Simulation summary

We ran GGA-PBEsol on ordered Na1.5Li0.5ZrSe3 (space group #12) and found that its formation energy is -1.30 eV per atom.

We ran G0W0+BSE on cubic Li3Sb (+3% biaxial strain in the (001) plane) and found that its refractive index at 589 nm with excitons is 3.801.

We ran WC on Ni2PtMo (space group #25) and found that its density of states within about 0.2 eV of the Fermi level is 0.843 states/eV per atom and its mean Fermi velocity is 3.505 10⁵ m/s.

We ran HSE on ordered Y2In0.5Ga0.5N3 (space group #10) (on the lattice of Sc4InGaN6) and found that its mean distance to the nearest neighbour is 2.204 Å and its mean distance from the Y site to its 6 nearest neighbours is 2.273 Å.

We ran PET-OMat-S (machine-learned potential) on TiNbCAs (space group P-6m2) (remark: without LO-TO splitting) and found that its highest zone-center phonon frequency is 581 cm⁻¹.

We ran DD-RSH-CAM on InSiTe2S (space group C2) and found that its calculated band gap is 1.31 eV.

We ran PET-OMat-S (machine-learned potential) on ScLiSSe (space group #156) and found that its bulk modulus is 48 GPa.

We ran r²SCAN on ordered Ta0.5Nb0.5AsO5 (space group #38) and found that its volume is 14.7 Å³ per atom.

When spinel In2CdO4 (space group #227) (-0.5% uniaxial strain along [001]) is calculated with r²SCAN (remark: without LO-TO splitting), the highest zone-center phonon frequency is 603 cm⁻¹.

When H4NI (Fm-3m) is measured, the formation enthalpy is -201 kJ/mol, or -0.347 eV/atom (298 K). When H4NI phase III is calculated with r2SCAN+D3(BJ), the formation energy is -0.56 eV per atom.

When AlZnPdRh (space group #99) (+3% uniaxial strain along [110], other dimensions held) is calculated with PET-MAD-S 1.6 (machine-learned potential) (remark: without LO-TO splitting), the highest zone-center phonon frequency is 316 cm⁻¹.

When Hf3S4Te2 (space group P3m1) is calculated with HSE06+D3(BJ), the lowest optical phonon at the zone centre (negative if imaginary) is 22.76 cm⁻¹.

We ran GGA-PBEsol on GaIn4P2As3 (space group Imm2) (+3% biaxial strain in the (001) plane) and found that its volume is 26.6 Å³ per atom.

When ordered BaCaSi0.5Ge0.5Te4 (space group #6) is calculated with GGA-PBEsol, the formation energy is -0.95 eV per atom.

We ran HISS on HfIn2Tl (space group I-4m2) and found that its bulk modulus is 84 GPa.

When ZnAgCa2 (space group #123) is calculated with optB88-vdW, the volume is 24.8 Å³ per atom.

We ran r²SCAN on Bi2Si2O7 (space group #12) and found that its formation energy is -2.24 eV per atom.

When Pt4Ta3Nb (space group I4/mmm) (on the lattice of Pt4NbV3) is calculated with PET-MAD-S 1.6 (machine-learned potential), the lowest optical phonon at the zone centre (negative if imaginary) is 95.93 cm⁻¹.

We ran r²SCAN on SnAgZr4C2 (space group #187) and found that its resistivity from phonons at 300 K (in the basal plane) is 33.45 μΩ cm and its electrons' mean free path at 300 K is 4.453 nm.

When Zn4Cd3Se7 (space group #160) (-1% biaxial strain in the (0001) plane) is calculated with GGA-PBEsol, the lowest optical phonon at the zone centre (negative if imaginary) is 21.00 cm⁻¹.

We ran MACE-MPA-0 (machine-learned potential) on Zr3N (space group R-3c) and found that its bulk modulus is 135 GPa.

When Fe2Si (space group #164) (+0.75% shear strain between [0001] and [11-20]) is calculated with GGA-PBEsol, the lowest optical phonon at the zone centre (negative if imaginary) is 223.8 cm⁻¹.

We ran GGA-PBEsol on BaSrCu2Si2 (space group P-3m1) (on the lattice of BaCaCu2Si2) and found that its resistivity at 300 K is 27.0 μΩ cm.

When Lu4Te5S (space group Pm) is calculated with vdW-DF2, the hole mass (harmonic mean over directions) is 0.301 m_e and the energy of mixing from Lu2Te3 and Lu2S3 in the P21/m structure is 9.885 meV/atom.

We ran HSE on Pd3AuW2 (space group #25) and found that its density of states within about 0.2 eV of the Fermi level is 0.405 states/eV per atom.

When InPdHfLi (space group #216) is calculated with GGA-PBEsol, the hole mass (harmonic mean over directions) is 0.536 m_e, the shear modulus (Hill average) is 66.16 GPa, the Young's modulus (Hill average) is 167.9 GPa, the elastic constant C11 is 171.8 GPa and the elastic constant C12 is 96.08 GPa.

We ran HSE on Bi2O2Te (space group #139) (+2% uniaxial strain along [001]) and found that its volume is 20.3 Å³ per atom.

When BeTe (space group #216) (+2.4% biaxial strain in the (110) plane) is calculated with r²SCAN, the volume is 23.6 Å³ per atom.

When Ag3FrS2 (space group #164) is calculated with GGA-PBEsol, the lowest optical phonon at the zone centre (negative if imaginary) is 40.47 cm⁻¹, the mean electronic relative permittivity is 4.910, the long-wavelength refractive index (mean over directions) is 2.216 and the birefringence (extraordinary less ordinary index) is -0.400.

We ran MACE-MPA-0 (machine-learned potential) on HgP2 (space group #194) (remark: doubtful: it relaxed to a cell whose proportions differ from the given one's by over 8%; without LO-TO splitting) and found that its highest zone-center phonon frequency is 389 cm⁻¹.

We ran r²SCAN on AgCu4Y (space group #216) (remark: without LO-TO splitting) and found that its highest zone-center phonon frequency is 274 cm⁻¹.

We ran HSE on SrLaCu (space group Cmcm) and found that its lowest optical phonon at the zone centre (negative if imaginary) is 37.99 cm⁻¹.